Calculated properties

formula	case	functional	remark	activation barrier from the adsorbed state [eV]	E$_{TS}$ − E(separated reactants) [eV]	reaction energy with the products still adsorbed, referenced to the separated reactants [eV]	overall energy change of reaction from isolated reactants to isolated products [eV]	desorption energy E$_{des}$ of the gas-phase product [eV]
bare Mo(110)	reaction C5H7O2* + H2 → Hacac + H* at a full inhibitor layer of acetylacetone (enol) (bound by Hacac → C5H7O2* + ½ H2; 3.3 per nm²), 1.54 nm² cell	RPBE//r2SCAN+rVV10	r2SCAN+rVV10 missed its lab check on layers' densities and losses	1.02	1.06	0.70	-1.10	-1.80